Simulation summary

PBE0-D3(BJ)//ωB97X-D3(BJ) run on gaseous GaBr3(OMe2), name: tribromo(dimethyl ether)gallium (remark: not checked against measurements) finished: vertical IP = 9.66 eV, ionization energy (adiabatic) = 9.26 eV, electron affinity (adiabatic, anion in loosely held pieces) = 1.39 eV, vertical detachment energy (VDE) of the anion as a loosely bound fragment complex = 3.35 eV
PBE0-D3(BJ)//ωB97X-D3(BJ) run on gaseous MoF6, name: molybdenum hexafluoride (remark: not checked against measurements) finished: vertical IP = 14.97 eV, ionization energy (adiabatic) = 13.46 eV, vertical electron affinity (VEA) = 3.49 eV, adiabatic electron affinity (EA_a) = 4.00 eV, vertical detachment energy (VDE) of the anion = 4.45 eV
B2GP-PLYP-D3(BJ)//ωB97X-D3(BJ) run on gaseous Ir(SiH3)(CO)2, name: dicarbonyl(silyl)iridium (remark: not checked against measurements) finished: vertical IP = 8.70 eV, ionization energy (adiabatic) = 8.21 eV, vertical electron affinity (VEA) = 1.56 eV, adiabatic electron affinity (EA_a) = 1.83 eV, vertical detachment energy (VDE) of the anion = 2.03 eV
PBE0-D3(BJ)//ωB97X-D3(BJ) run on gaseous In(SH)3, name: tris(sulfanyl)indium (remark: not checked against measurements) finished: vertical IP = 9.41 eV, ionization energy (adiabatic) = 9.02 eV, vertical electron affinity (VEA) = 0.36 eV, adiabatic electron affinity (EA_a) = 1.53 eV, vertical detachment energy (VDE) of the anion = 2.52 eV